Q: What does DD-PBE0 on HSE06 geometries give for a Be atom occupying a Ga lattice site (Be_Ga) in beta-gallium oxide (space group C2/m) (charge +1, spin 1, on the Ga site with 4 O at a mean 1.84 Å, about C1 symmetry, nucleus: Ga with 6 O at 1.92 to 2.15 Å, 2.15 Å from the atom with the most spin, mean of 2 alike) (remark: a lower, rearranged state exists; the isotropic part lacks core polarization)?
A: The isotropic ⁶⁹Ga hyperfine coupling a is -18.7 MHz and the axial ⁶⁹Ga hyperfine coupling b (A∥ = a + 2b) is -0.24 MHz.

Task: estimate the HSE06 result for the complex formed by a Sc atom occupying a Ga lattice site and a missing Ga atom (Sc_Ga–v_Ga) in gallium nitride (charge -1, spin 1, about Cs symmetry, nucleus: Ga with 4 N at 1.92 to 1.95 Å, 1.92 Å from the atom with the most spin, mean of 2 alike) (remark: the isotropic part lacks core polarization).
Answer: isotropic ⁶⁹Ga hyperfine coupling a -51.7 MHz and axial ⁶⁹Ga hyperfine coupling b (A∥ = a + 2b) 0.50 MHz